{"formula": "AgSn5", "sg": "Fmmm", "case": "Cu atom occupying an Ag lattice site (Cu_Ag), on 1 of 4 sublattice sites", "xc": "rev-vdW-DF2", "density of states N(E) averaged over approximately EF ± 0.4 eV [states/eV per atom]": 0.429}
{"formula": "CePtAl4Ge2", "sg": "R-3m", "xc": "r²SCAN", "remark": "doubtful: the cell isn't fully relaxed", "density of states N(E) averaged over approximately EF ± 0.4 eV [states/eV per atom]": 0.610, "spin polarization ratio near the Fermi energy [%]": 65.64, "largest local spin magnetic moment μ_spin [μ_B]": 0.929}
{"formula": "MnAgIn2Se4", "sg": "I-42m", "case": "Sb substituting for Se, 1 in 16", "xc": "PBEsol", "density of states N(E) averaged over approximately EF ± 0.4 eV [states/eV per atom]": 0.297, "spin polarization ratio near the Fermi energy [%]": -50.15, "total magnetic moment per cell [μ_B]": 17.82, "largest local spin magnetic moment μ_spin [μ_B]": 4.001}
{"formula": "Nb2W8Mo", "sg": "C2/m", "xc": "TM", "density of states N(E) averaged over approximately EF ± 0.4 eV [states/eV per atom]": 0.414}
{"formula": "Sr2Cu3Ga4Ge", "sg": "P-4m2", "case": "Si atom occupying a Ga lattice site (Si_Ga) (site 1 of 3), x_Si = 25%", "xc": "WC", "density of states N(E) averaged over approximately EF ± 0.4 eV [states/eV per atom]": 0.335}
{"formula": "Cu2Te", "sg": "C2/m", "case": "neutral Te-on-Cu antisite (11-fold site), 24-atom cell", "xc": "SG4", "density of states N(E) averaged over approximately EF ± 0.4 eV [states/eV per atom]": 0.289}
{"formula": "MoSi2-type Cr2Al", "xc": "PBEsol+SOC", "density of states N(E) averaged over approximately EF ± 0.4 eV [states/eV per atom]": 0.778}
{"formula": "BaMg6Ga4", "sg": "P-6m2", "case": "neutral missing Mg atom (V_Mg) (11-fold site), 33 atoms/cell", "xc": "PBEsol", "density of states N(E) averaged over approximately EF ± 0.4 eV [states/eV per atom]": 0.353}